DFT results

r²SCAN+U run on Ga5Cr7O17 (Cmcm) finished: maximum atomic magnetic moment μ_max = 2.42 μB, saturation magnetisation μ_0M_s = 0.00 T, energy change from FM to the most stable non-FM ordering = -28 meV per magnetic atom